Simulation summary

Crystal & Symmetry & Case & Theory & Remark & Result \\
\hline
gaseous ScCl3(PMe3) & - & name: trichloro(trimethylphosphine)scandium & r2SCAN-D4//ωB97X-D3(BJ) & not checked against measurements & IE_v 9.54 eV; IP_ad 8.60 eV; vertical electron affinity 0.22 eV; AEA 0.74 eV; vertical detachment energy (VDE) of the anion 1.28 eV \\
amorphous In-Zn mixed oxide with a molar In-to-Zn ratio of 1:5 & - & Zn atom (bonded to 5 O; 3.92 Å from the defect) at an O vacancy holding two H (charge 0; as two H on metals; the missing O was bonded to 4 Zn; nearest metals Zn at 1.9 Å, Zn at 1.9 Å, Zn at 2.3 Å, Zn at 2.4 Å and Zn at 3.1 Å) & LAK on r2SCAN geometries & such values missed their lab check; a learned potential made the glass; the sign means little, as η is near 1 & C_Q(⁶⁷Zn) 9.9 MHz \\
ZrSi$_2$ & Cmcm, orthorhombic & substitutional Ga impurity at the Zr site, chemical potentials bounded by the elemental phases or spontaneous vacancy formation, competing compounds not considered & optB86b-vdW on r2SCAN geometries & not checked against measurements & solution energy of Ga under Zr-rich conditions, relative to bulk Ga 4.24 eV; solution energy of Ga under Si-rich conditions, relative to bulk Ga 2.23 eV \\
H-covered Ge(001)-2×1 & - & reaction SnH4(g) + H* → SnH3* + H2(g) (exchange with a surface group; the two bonds swap partners) at a surface Ge atom, 2.56 nm² cell & HSE06-D3(BJ)//r2SCAN+rVV10 with a ωB97M-V cluster correction & not checked against measurements & binding energy before reaction (negative if bound) -0.36 eV; E(separated products) − E(separated reactants) -0.68 eV; reaction energy ΔE, separated reactants → adsorbed products (before desorption) -0.70 eV; E$_{des}$ of the gaseous product 0.02 eV \\
HfZrO$_4$ & Pc, monoclinic & defect pair of a substitutional W impurity at the Hf site and a substitutional N impurity at the O site, polar orthorhombic phase, Hf and Zr in alternate (001) planes, charge 0, spin 1/2, on the O site with 2 Hf and 1 Zr at a mean 2.11 Å, about C1 symmetry, nucleus: Zr with 7 O at 2.04 to 2.28 Å, 3.4 Å from the atom with the most spin & HSE06 & hardly checked against measurements for such a metal; the isotropic part is numerically unsure by about 3 MHz; the isotropic part lacks core polarization & zirconium-91 principal hyperfine coupling (smallest in magnitude) -15.4 MHz; A(⁹¹Zr) principal value (middle in magnitude) -16.4 MHz; ⁹¹Zr hyperfine interaction tensor eigenvalue of greatest magnitude -18.5 MHz \\
gaseous CF2BrI & - & name: bromodifluoroiodomethane & binary-encounter-Bethe (BEB) theory on G0W0 levels//ωB97X-D3(BJ) & this method missed its lab check & peak total electron-impact ionisation cross-section 12.6 Å² \\
clean Ge(001)-(2×1) surface & - & reaction SiHCl3(g) → SiCl3* + H* (dissociative adsorption; SiCl3 goes to the Sn atom and H to the Ge atom) at neighbouring atoms of two dimers in one row (bare Ge and bare Sn), slab model with a 2.56 nm² lateral cell & r2SCAN+rVV10 & not checked against measurements & binding energy before reaction (negative if bound) -0.41 eV; E(product) − E(separated reactants) -1.10 eV \\
a 6-atom Au cluster on bare InP(110) & - & - & r2SCAN+rVV10 & this method missed its lab check; reactions weren't searched for, so a lower one may exist & energy of a surface-bond-breaking form relative to the ground-state intact form -0.92 eV \\
AlF$_3$ & - & Al primary knock-on atom (PKA), α-AlF$_3$ (176 atoms, 0 K), recoil from a site with 6 F neighbours, about 3° from [0001], 52° from the closest bond, line passing 1.4 Å from the F atom 1.1 Å along the path, one MD trajectory after a 9.09 eV kick & r2SCAN molecular dynamics & - & potential energy relative to the perfect crystal at 35.54 fs 6.82 eV; potential energy relative to the perfect crystal at 55.97 fs 7.48 eV; potential energy relative to the perfect crystal at 80.49 fs 7.57 eV; potential energy relative to the perfect crystal at 121.35 fs 6.83 eV; potential energy relative to the perfect crystal at 182.65 fs 6.81 eV \\
NaCl & Fm-3m, cubic & fully relaxed (111)[11-2] shear deformation & PBEsol & not checked against measurements; in r2SCAN an instability sets in before the peak & engineering shear strain γ$_m$ corresponding to the stress maximum 42 % \\
clean Mo(110) & - & band of the antisymmetric Mo-C stretch of C bonded to three Mo, O and W (the highest in wavenumber of 3 such; one mode per cell) at the reacting site after the step W(CO)6 → W(CO)5* + CO*, computational cell 1.1 nm² in area & r2SCAN+rVV10 & such values missed their lab check in r2SCAN+rVV10; the product may have lower forms & harmonic vibrational wavenumber ν̃ 468 1/cm \\
amorphous In-Zn mixed oxide with a molar In-to-Zn ratio of 5:1 & - & 13 O atoms (those within 4 Å of the defect) at an O vacancy (charge +2; the missing O was bonded to 3 In and 1 Zn; nearest metals Zn at 1.3 Å, In at 2.3 Å, In at 2.4 Å, In at 2.9 Å and Zn at 3.2 Å) & r²SCAN & not checked against measurements; a learned potential made the glass; includes a lasting rearrangement of the glass; without the cell's charged background, about 0.2 eV higher per unit of positive charge & average initial-state O 1s core-level binding energy shift relative to the same atoms in the defect-free structure 0.10 eV \\